Computed values

We ran GGA-PBEsol on AgAsLiMnTe₄ (I4̄) and found that its net magnetic moment is 0.5 μB/atom.
We ran r²SCAN on RuCo2PdNi4 (Pmmm) and found that its net magnetic moment is 1.1 μB/atom.
When B2 CoFe (Pm3̄m) (uniaxial [001] strain of +1.6%, laterally clamped) is calculated with rVV10, the net magnetic moment is 2.3 μB/atom. As measured, unstrained CoFe (ordered CsCl type, Pm-3m) has a saturation moment per atom of 2.5 μB (298 K, atomically ordered, approximate value).
When tetragonal copper nitroprusside (C₅CuFeN₆O) ((110) plane strained biaxially by +1.6%, remaining dimensions unchanged) is calculated with GGA-PBEsol, the net magnetic moment is 0.1 μB/atom.
We ran r2SCAN+rVV10 on NbS₅SeV₂ (P3m1) and found that its net magnetic moment is 0.2 μB/atom.
We ran DFT-LDA on CsMnO₂ (Fd3̄m) and found that its net magnetic moment is 1.0 μB/atom.
We ran SCAN+rVV10 on BiNi2GaO6 (R3) (remark: doubtful) and found that its net magnetic moment is 0.2 μB/atom.
We ran r²SCAN on FeNi₂PdPt₄ (Pm) (keeping the FeCo₄Ni₂Pd lattice) and found that its net magnetic moment is 0.7 μB/atom.
When Co2Ag3Cu3 (Amm2) (+4.5% shear strain between [010] and [001]) is calculated with HSE, the net magnetic moment is 0.5 μB/atom.
We ran HSE on BaCu₃O₄ (Cmmm) (under uniaxial strain of +0.75% in the [001] direction) (remark: doubtful) and found that its net magnetic moment is 0.1 μB/atom.
We ran r²SCAN on Co₃FeSi₂ (C2/m) (at 10 GPa) and found that its net magnetic moment is 0.9 μB/atom.
We ran optB88-vdW on AlF₆NiTl (P312) and found that its net magnetic moment is 0.2 μB/atom.
When Nb3VS8 (P-6m2) is calculated with r2SCAN+D3(BJ), the net magnetic moment is 0.3 μB/atom.
When AgCu₅Ti₂W₂ (P4mm) is calculated with r2SCAN+rVV10, the net magnetic moment is 0.1 μB/atom.
We ran HISS on Ge₆Mn₆Zr (P6/mmm) (120° spin configuration) and found that its net magnetic moment is 0.0 μB/atom.
When Mn3Co4Ga (P4/mmm) is calculated with r²SCAN, the net magnetic moment is 1.5 μB/atom.